BiInS₄ [P2/m] was studied in r²SCAN+rVV10, where its E_f equals -0.25 eV/atom.

Within r²SCAN+rVV10, HgZn₂Te₃ [Imm2] is found to have a volumetric mass density of 6.57 g/cm³, an energy relative to competing phases of 5 meV/atom and a cohesive energy E_c of 2.34 eV/atom.